Simulation summary

Crystal  Method  Remark  Reaction barrier referenced to the separately adsorbed reactants [eV]
reaction Pt(Cp)* + H* → Pt* + CpH* on Si-terminated PtSi(011) (axes b < a < c)  rev-vdW-DF2  this method missed its lab check; only an estimate, as no saddle converged  1.54